- ordered In0.5Al0.5N in Pmc2_1, -2.4% biaxial (010) strain at constant perpendicular cell length: GGA-PBEsol computed bandgap energy 1.54 eV; vs observed: In0.5Al0.5N (alloy, wurtzite, P63mc): optical gap 2.56 eV (film, sputtered on sapphire, degenerate n-type 10^20-10^21 cm-3, Burstein-Moss shifted)
- CaO4Y2 in Fd-3m: OFR2 computed bandgap energy 4.33 eV
- CdGa4P4Se in R3m, fixed CdGa4As4Se cell: revTPSS computed bandgap energy 0.77 eV
- S4SnTi in P-3m1, (0001)-plane biaxial strain: +1.5%: rev-vdW-DF2 computed bandgap energy 0.31 eV
- NbVN2 in Imm2, -1.2% uniaxial strain along [001]: HSE12s computed bandgap energy 0.00 eV
- RbLaPbF6 in P3, on the lattice of CsLaPbF6: HSE computed bandgap energy 6.53 eV
- Y2Ir3Zn in R-3m: N12 computed bandgap energy 0.00 eV
- C2Eu in I4/mmm, (001)-plane biaxial strain: +3%: HSE (remark: doubtful) computed bandgap energy 0.42 eV
- Co4CuNi4Ru in P2/m: HSE (remark: doubtful: the cell isn't fully relaxed) computed bandgap energy 0.00 eV
- BaO6PdTe2 in C2/c: HSE computed bandgap energy 3.34 eV
- GaMn2W in Fm-3m: HSE computed bandgap energy 0.00 eV
- Al2As2GaInSb2 in Cm: DD-PBE0 computed bandgap energy 0.71 eV